DFT results

compound; system; theory; remark; result
wurtzite AlN; oxygen–scandium defect pair (O(N)–Sc(Al)), charge 0, spin 1/2, about C1 symmetry, nucleus: N with 4 Al at 1.87 to 1.90 Å, 3.6 Å from the atom with the most spin; r²SCAN on HSE06 geometries; in a test radical the isotropic part was over 25% off the all-electron value; "isotropic hyperfine parameter A_iso of ¹⁴N 28.6 MHz; axial part b of the ¹⁴N hyperfine interaction (A∥ = a_iso + 2b) 1.73 MHz"
cubic BN; sulfur–hydrogen defect pair (S(N)–H(i)), charge +1, spin 1/2, about Cs symmetry, nucleus: N with 4 B at 1.52 to 1.58 Å, 3.92 Å from the atom with the most spin; PBEsol on HSE06 geometries; this charge is never the stable one; "isotropic hyperfine parameter A_iso of ¹⁴N 9.74 MHz; axial part b of the ¹⁴N hyperfine interaction (A∥ = a_iso + 2b) 0.67 MHz; ¹⁴N quadrupole coupling constant e²qQ/h -0.50 MHz; N↑ − N↓ in the atom's Voronoi cell 0.014 electrons"
wurtzite GaN; iron–nitrogen defect pair (Fe(Ga)–N(i)), charge -1, spin 3/2, about Cs symmetry, nucleus: N with 1 N at 1.39 Å, 2 Ga at 1.86 to 2.03 Å and 1 Fe at 1.91 Å, part of the defect, 1.91 Å from the atom with the most spin, mean of 2 alike; r²SCAN on HSE06 geometries; in a test radical the isotropic part was over 25% off the all-electron value; "isotropic hyperfine parameter A_iso of ¹⁴N 0.68 MHz; axial part b of the ¹⁴N hyperfine interaction (A∥ = a_iso + 2b) -2.05 MHz"